Calculated properties

Cu at the Σ3 (111)[1-10] symmetric tilt grain boundary in bcc W, substituting on the most compressed W site, one solute atom per 0.70 nm² by r2SCAN meta-GGA (remark: this method missed its lab check) → segregation energy relative to a substitutional site in bulk W (negative = favorable segregation) -1.26 eV